Compound	Symmetry	System	Theory	Remark	Result
Sc2Pd3Al	P-3m1, no. 164	neutral Sc_{Pd} (next to 3 Al, 6 Pd and 5 Sc), 48-atom cell, μ_i = μ_i(pure element)	HSE06	doubtful: it includes the strain energy of another functional's geometry	formation energy E_f 2.44 eV
Hg2Zn4S3Se3	P1, no. 1	Cd_{Zn} (site 2 of 4), substitution level 1/8	HSE06	-	theoretical widest gap in the density of states around E_F 1.409 eV; theoretical E_gap (HOMO-LUMO) 1.409 eV